Computed values

Calculations on GaInHf₆N (space group F4̄3m, no. 216) with PBEsol yield a ΔH_f of -0.59 eV atom⁻¹.

With PET-OMat-S (machine-learned potential), we obtain for AlCu₂Pt₂ (space group R3̄m, no. 166) a ΔH_f of -0.15 eV atom⁻¹.

With r2SCAN, we obtain for Fe5Pb (space group P4/mmm) a ΔH_f of 0.26 eV atom⁻¹.

Calculations on La₆GePb₂ (space group Amm2, no. 38) with vdW-DF3-opt2 (remark: doubtful: it includes the strain energy of another functional's geometry) yield a ΔH_f of -0.55 eV atom⁻¹.

Calculations on TaTiNbW4Cr (space group R-3m) (R-3m order with 100% unlike pairs) with HSE06 (remark: doubtful: it includes the strain energy of another functional's geometry) yield a ΔH_f of 0.17 eV atom⁻¹.

Calculations on Zr₆TiSc (space group P6̄m2, no. 187) with MACE-MPA-0 (machine-learned potential) yield a ΔH_f of 0.01 eV atom⁻¹.

Calculations on Cu2CdSiSe4 (space group I-42m) with PBEsol yield a ΔH_f of -0.37 eV atom⁻¹.

With vdW-DF-cx, we obtain for PdCuAuIn (space group Pmmm) a ΔH_f of -0.24 eV atom⁻¹.